Simulation summary

| compound | symmetry | functional | strongest infrared line wavenumber [cm⁻¹] | absolute infrared intensity of the most intense band [km/mol] | sum of IR intensities [km/mol] | highest infrared-active longitudinal optical mode frequency [cm⁻¹] |
|---|---|---|---|---|---|---|
| YMoB₄ | Pbam, No. 55 | DFT (r2SCAN) | 234 | 363 | 1472 | 830 |